Simulation summary

Task: estimate the harmonic transition-state theory on r²SCAN+rVV10//rev-vdW-DF2 result for the reaction RhO(EtCp)* → RhO* + (EtCp)* on Rh(100) (remark: the same calculation in rev-vdW-DF2 missed its lab check on barriers; further bonds break past the saddle).
Answer: log10 of the backward rate constant in s⁻¹ (300 °C, per site at unit coverages) 5.4

Task: estimate the harmonic transition-state theory on r²SCAN+rVV10//rev-vdW-DF2 result for CH₃OH* → CH₂OH* + H* on Ru(0001) precovered with 11.8 F/nm² (periodic surface cell of 1.02 square nanometres) (remark: the same calculation in rev-vdW-DF2 missed its lab check on clean surfaces' barriers; the layer rearranges into a higher form than its reference, and a lower one may exist; the barrier may be too high, as the path starts above the reactants' lowest state).
Answer: log10 of the backward rate constant in s⁻¹ (300 °C, per site at unit coverages) 11.8